First-principles data

Compound; Symmetry; Functional; Interband ε2 (0.5 eV); Interband ε2 (0.75 eV); Interband ε2 (1 eV); Interband ε2 (1.25 eV); Interband ε2 (1.5 eV); Interband ε2 (2 eV)
La2MgGaN; P4/mmm; r2SCAN meta-GGA; 37; 25; 25; 21; 16; 18